Simulation summary

TiV$_2$O$_4$ (Imma), temperature: 300, grain: 50
functional: Boltzmann equation in the hybrid HSE06
remark: without scattering by spins
average lattice thermal conductivity at room temperature from the Boltzmann transport equation (HSE06): 13.00 W/m·K
κ$_L$ along the lowest-κ direction at room temperature (HSE06, BTE): 8.40 W/m·K
highest-to-lowest directional ratio of lattice thermal conductivity κ$_l$ at room temperature obtained by solving the BTE with HSE06: 2.46
κ$_l$,avg (HSE06, T = 300 K, grain size 50 nm): 7.2 W/m·K

Sr$_2$SbH (P4/mmm)
functional: HSE
calculated E$_g$ (direct): 0.87 eV

Ca$_3$Al$_3$N$_5$ (P-1)
functional: r2SCAN, of the electrons alone, at long wavelengths
optical anisotropy Δn: 0.038
refractive index: 2.190

Ca$_6$MoO$_8$ (100) (Fm-3m)
functional: r²SCAN
E$_{surf}$: 0.80 J m-2

vacancy-ordered double perovskite Cs$_2$WCl$_6$
functional: r2SCAN+rVV10
ΔH$_f$: -1.78 eV/atom
measured: formation enthalpy = -1446 kJ/mol (298 K, combustion calorimetry)

Ba$_3$In$_2$O$_6$ (I4/mmm), gap: HSE06, wavelength: 532, thickness: 500
functional: r2SCAN with independent particles and HSE06's gap
variation of the optical absorption onset with polarisation: 0.01 eV
linear absorption coefficient at a wavelength of 532 nm: 0.00 per μm
theoretical maximum solar cell efficiency for a film 500 nm thick: 4.5 %
high-frequency dielectric constant ε$_∞$ in the independent-particle approximation: 3.97

YPdIn (P-62m)
functional: r²SCAN
net magnetic moment μ: 0.00 μB/atom

RbGe$_3$As$_3$ (Pnma)
functional: r2SCAN's bands fitted to HSE06's (with spin-orbit coupling)
bandgap of the input band structure (HSE06 with SOC): 1.57 eV

TiTc (110) (Pm-3m)
functional: r²SCAN
work function φ: 4.55 eV

LiCa$_3$Ga$_3$ (20-1) (C2/m)
functional: r²SCAN
work function φ: 2.69 eV

Ti2V2O7 (P-1)
functional: r2SCAN+U
shear modulus: 93 GPa
tensile modulus: 242 GPa

Ca$_2$Ru$_3$Ir$_2$B$_4$ (Fmmm)
functional: r²SCAN
net magnetic moment μ: 0.00 μB/atom